First-principles data

According to PBE, monoclinic ZrO2 (space group P21/c) has a formation energy from the elements of -3.46 eV/atom. When it is measured, the formation enthalpy is -258.2 kcal/mol (baddeleyite). According to LDA, W₃NbO₈ (space group #10) (remark: doubtful: it includes the strain energy of another functional's geometry) has a formation energy from the elements of -2.39 eV/atom. At the LDA level, L10 AlMn shows a density of states N(E) averaged over approximately E_F ± 0.2 eV of 0.583 states/eV per atom, a mean Fermi velocity ⟨v_F⟩ of 4.475 10⁵ m/s, a spin polarization ratio near the Fermi energy of -38.80 % and a maximum atom-resolved spin moment of 2.183 μB. When AlMn (τ, P4/mmm) is measured, the ordered moment is 1.94 μB (for Mn). At the PBE+U level, Gd2Co3Zn9 (space group Cmcm) shows a lattice parameter a of 12.53 angstrom, a unit-cell parameter b of 7.764 angstrom and a cell parameter along the c axis of 9.207 angstrom.